DFT results

formula & system & method & perpendicular kinetic energy E$_{⊥}$ of Si at 4.55 fs [eV] & perpendicular kinetic energy E$_{⊥}$ of Si at 9.68 fs [eV] & perpendicular kinetic energy E$_{⊥}$ of Si at 14.29 fs [eV] & perpendicular kinetic energy E$_{⊥}$ of Si at 20.15 fs [eV] & perpendicular kinetic energy E$_{⊥}$ of Si at 26.53 fs [eV] & perpendicular kinetic energy E$_{⊥}$ of Si at 32.64 fs [eV] \\
\hline
Si$_{3}$N$_{4}$ (β phase) (10$\bar{1}$0), bare prior to replacing 2 N with 3 O (3.0 per square nanometre) & recoil ejection of Si from the surface, Si launched straight out along the surface normal, E$_{recoil}$ = 21.42 eV, 2×Si-N + 2×Si-O bonds, 0.88 Å under the highest atom, A = 1.32 nm², T = 0 K, one run & r2SCAN molecular dynamics & 18.23 & 14.18 & 13.03 & 11.41 & 8.82 & 6.38 \\